| Formula | Case | Functional | Remark | Result |
|---|---|---|---|---|
| amorphous Ga-Zn oxide (Ga:Zn = 5:1) | Ga atom (bonded to 4 O at 1.80 to 1.89 Å) (the highest in coupling of 3 such), defect-free, quenched sample 5 | HSE06 on r2SCAN geometries | such values missed their lab check; a learned potential made the glass | gallium-71 quadrupolar coupling C_Q -14.2 MHz |
| amorphous In-Ga-O with In:Ga = 1:5 | Ga atom (bonded to 4 O at 1.85 to 1.89 Å), melt-quench model no. 6, without defects | r²SCAN | such values missed their lab check; a learned potential made the glass | gallium-71 quadrupolar coupling C_Q 23.9 MHz; quadrupole asymmetry parameter η 0.77 |